Simulation summary

Within transition-state theory on r2SCAN+rVV10, dicarbonyl(cyclopentadienyl)(ethyl)ruthenium adsorbed on a full inhibitor layer of aniline (bound by aniline → C6H6N* + ½ H2; 4.5 per nm²), less one molecule per cell, on clean TiN(100) (surface cell area 1.78 nm², p = 10 Pa) (remark: not checked against measurements; with estimated vibrations) is found to have a log₁₀ of the equilibrium fractional surface coverage of the undissociated molecule at 250 °C, reactions excluded of -6.1.
The reaction AlEt3 → AlEt2* + Et* (AlEt3 = triethylaluminium) at a full inhibitor layer of aniline (bound by aniline → C6H6N* + ½ H2; 2.7 per nm²) on bare W(110) (1.48 nm² cell) was studied in r2SCAN+rVV10 (remark: an unconfirmed saddle), where its Bader net atomic charge of the reacting Al at the saddle point equals 2.00 e and its Bader net atomic charge of the reacting C at the saddle point equals -0.68 e.
Within transition-state theory on HSE06-D3(BJ)//r2SCAN+rVV10, the reaction MoF6 → MoF5* + F* on aminated monoclinic HfO2(001), with 3.8 bridging NH2 and 3.8 bridging OH per nm² (1.06 nm² cell, gas at 10 Pa) (remark: r2SCAN+rVV10 missed its lab check on sticking probabilities; includes a surface proton's move; other bonds change too; the product can fall back, so it assumes a further step that takes 1 s; the slab has a lower form) is found to have a log10 of the net rate per site in s⁻¹ at 150 °C, for this reaction in the absence of competing ones of 4.2, a log10 of the net rate per site in s⁻¹ at 250 °C, for this reaction in the absence of competing ones of 4.2, a log10 of the net rate per site in s⁻¹ at 350 °C, for this reaction in the absence of competing ones of 4.0 and a log10 of the net rate per site in s⁻¹ at 450 °C, for this reaction in the absence of competing ones of 2.1.
Within transition-state theory on r2SCAN+rVV10, bis(cyclopentadienyl)nickel adsorbed on a full inhibitor layer of (dimethylamino)trimethylsilane (bound by SiMe3(NMe2) → SiC5H14N* + ½ H2; 1.9 per nm²), less one molecule per cell, on bare Ru(0001) (1.57 nm² cell) (remark: not checked against measurements; with estimated vibrations) is found to have an E<sub>a</sub>(molecular desorption, 250 °C) in the Arrhenius rate law of 3.77 eV, a log10 of the pre-exponential factor for molecular desorption in s⁻¹ at 250 °C of 19.5, a 150 °C rate constant for desorption as the intact molecule, as log10(k/s⁻¹) of -25.4, a 250 °C rate constant for desorption as the intact molecule, as log10(k/s⁻¹) of -16.7 and a 350 °C rate constant for desorption as the intact molecule, as log10(k/s⁻¹) of -10.9.